Simulation summary

1. rock-salt scandium bismuthide: DFT-PBEsol elastic constant C44 21.38 GPa, νH 0.279, isotropic aggregate VP 3.704 km s⁻¹, isotropic aggregate VS 2.051 km s⁻¹, θD from the mean sound velocity 229.0 K
2. TiMo (space group Pm-3m, #221): DFT-PBEsol elastic constant C44 5.61 GPa, νH 0.464, isotropic aggregate VP 5.108 km s⁻¹, isotropic aggregate VS 1.332 km s⁻¹, θD from the mean sound velocity 182.4 K
3. wurtzite BeO (space group P63mc), at 3 GPa: PET-OMAD-S (machine-learned potential) elastic constant C44 124.2 GPa, νH 0.230, isotropic aggregate VP 11.69 km s⁻¹, isotropic aggregate VS 6.927 km s⁻¹, θD from the mean sound velocity 1207 K; vs experiment: BeO (P63mc) at ambient pressure: Poisson's ratio 0.26 (ceramic), longitudinal speed of sound 12.16 km/s (298 K), Debye temperature 1200 K (calorimetric, from low-temperature specific heat); BeO (bromellite, P63mc) at ambient pressure: C44 147.7 GPa (single crystal); BeO (wurtzite, P63mc) at ambient pressure: transverse speed of sound 7.279 km/s (298 K, Hill average of single-crystal elastic constants, ultrasonic pulse)
4. hcp magnesium (space group P6_3/mmc, #194): PET-OMAD-S (machine-learned potential) elastic constant C44 18.27 GPa, νH 0.266, isotropic aggregate VP 5.853 km s⁻¹, isotropic aggregate VS 3.303 km s⁻¹, θD from the mean sound velocity 388.0 K; vs experiment: C44 16.4 GPa (hcp, single crystal), Poisson's ratio 0.291 (293 K, isotropic aggregate), longitudinal speed of sound 5.78 km/s (hcp), transverse speed of sound 3163 m/s, or 3.163 km/s (293 K), Debye temperature 326 K